Q: What does r2SCAN give for cubic potassium niobium oxide (+1% uniaxial strain along [001], other dimensions held)?
A: The median optical transition energy is 5.420 eV, the strain energy is 1.454 meV per atom and the uniaxial normal stress (compression negative) is 4.021 GPa.

Task: estimate the MEAM (force field) result for monoclinic Mn-Co-Ni compound Mn2Co2Ni5 (space group C2/m, no. 12).
Answer: GH 74.63 GPa, Young's modulus (Voigt–Reuss–Hill average) 197.1 GPa, νH 0.321, polycrystalline longitudinal sound velocity 5.743 km s⁻¹, aggregate shear-wave velocity VS 2.952 km s⁻¹ and Debye temperature ΘD from the average sound velocity 439.5 K

In the lab, unstrained Rh (Fm-3m) shows a band gap of 0 eV (a metal, no gap).
Task: estimate the LDA result for face-centered cubic metallic rhodium (+2.4% uniaxial strain along [111], other dimensions held).
Answer: calculated band gap Eg 0.00 eV

Q: What does SevenNet-l3i5 (machine-learned potential) give for orthorhombic vanadium nickel aluminum boride V2NiAl2B2 (space group Cmmm, no. 65) (remark: without LO-TO splitting)?
A: The ω_max(Γ) is 848 cm-1.

Task: estimate the r²SCAN+rVV10 result for trigonal Sn2ZrSe5Te (space group P3m1, no. 156) (on the lattice of Sn2TiSe5Te).
Answer: D(E) averaged from about 0.2 eV below to about 0.2 eV above EF 0.146 states/eV per atom

Task: estimate the PBEsol result for hexagonal Sr-Pd-Tl compound SrPdTl (space group P-62m, no. 189).
Answer: C44 33.38 GPa, νH 0.320, polycrystalline longitudinal sound velocity 3.150 km s⁻¹, aggregate shear-wave velocity VS 1.621 km s⁻¹ and Debye temperature ΘD from the average sound velocity 185.9 K

Q: What does HSE06 give for monoclinic ordered YSc0.5Al0.5N2 (space group C2/m, no. 12) (+2% uniaxial strain along [010])?
A: The calculated minimum direct band gap is 2.396 eV.

Q: What does MS-PBEl give for cubic cesium lithium yttrium iodide Cs2LiYI6 (space group Fm-3m, no. 225) (remark: doubtful)?
A: The electron band mass is 1.26 m0.